DFT results

formula	system	functional	remark	result
anatase cell of 8 TiO₂ units with 4 of its titanium atoms replaced by cerium	one special quasirandom structure, stress-free, space group P21, ideal anatase axes ordered a ≤ b, monodomain, fixed strain, T = 0 K	LDA	the same calculation in r2SCAN+rVV10 missed its lab check; the anatase cell is probably only metastable; the anatase cell is partly reconstructed; functionals disagree on how polar it is; one mode may be slightly unstable	c-axis relative permittivity between −1 and +1 MV/cm 28.8; induced polarization along c at 1 MV/cm 2.46 μC/cm²; energy storage density at 1 MV/cm along c 1.23 J/cm³
WSSe/WSSe bilayer (AbA BcB, bottom layer S-W-Se, top layer Se-W-S, both read upward)	anions in capital letters, lowest plane first, electric field D/ε0 applied along the stacking axis, positive bottom to top, atoms not allowed to move	HSE06 on r2SCAN+rVV10 geometries	not checked against measurements	theoretical electronic band gap with a field of -2 V/nm applied 1.917 eV; theoretical electronic band gap with a field of 0 V/nm applied 2.027 eV; theoretical electronic band gap with a field of 2 V/nm applied 1.871 eV
InGaZnO₄ in a low-density amorphous state at 5.53 g/cm³	In atom (neighbours O at 2.09, 2.17, 2.20, 2.23 and 2.56 Å; nearest metal Ga at 2.95 Å; 1.97 Å from the defect) at an O vacancy (charge +1; the missing O was bonded to 2 In and 1 Ga; nearest metals In at 2.0 Å, Ga at 2.0 Å, In at 2.7 Å, Ga at 2.9 Å and Zn at 3.3 Å)	LAK on r2SCAN geometries	not checked against measurements; a learned potential made the glass; the isotropic part lacks core polarization; this form is never the stable one in HSE06	isotropic hyperfine parameter a for In-115 1390 MHz; ¹¹⁵In hyperfine interaction along the principal axis of weakest coupling 1319 MHz; intermediate-magnitude principal value of the ¹¹⁵In hyperfine tensor 1325 MHz; ¹¹⁵In HFCC (largest-magnitude principal component) 1528 MHz
β-Si3N4(0001) with 6.0 NH2 and 6.0 NH per nm²	reaction N-H* + SiMe3(NHSiMe3) → N-SiMe3* + SiMe3(NH2) (first ligand exchange), 1.50 nm² cell	r2SCAN+rVV10	-	transition-state interatomic distance of the H–N bond made in the reaction 1.10 Å; transition-state interatomic distance of the Si–N bond made in the reaction 2.29 Å; TS bond length of the N–H bond that is cleaved 1.65 Å; TS bond length of the Si–N bond that is cleaved 1.91 Å; lower bound on the magnitude of the imaginary frequency at the transition state 257 cm^-1